monoclinic HfO2, sulfur on the oxygen site complexed with silicon on the hafnium site, 0 charge state, on the oxygen site with 4 hafnium neighbors between 2.14 and 2.25 Å
functional: DFT-r2SCAN
remark: such values missed their lab check, which had only other elements; the frozen core may make Hf's shifts 10 to 20% too large
initial-state Hf 4f binding-energy shift from the perfect crystal (one atom 3.1 Å from the defect's centre): -0.17 eV
initial-state Hf 4f binding-energy shift from the perfect crystal (one atom 3.2 Å from the defect's centre): -0.30 eV
initial-state Hf 4f binding-energy shift from the perfect crystal (one atom 3.5 Å from the defect's centre): -0.02 eV
initial-state Hf 4f binding-energy shift from the perfect crystal (one atom 3.6 Å from the defect's centre): 0.27 eV
initial-state Hf 4f binding-energy shift from the perfect crystal (one atom 3.7 Å from the defect's centre): -0.09 eV
initial-state Hf 4f binding-energy shift from the perfect crystal (one atom 4.1 Å from the defect's centre): -0.25 eV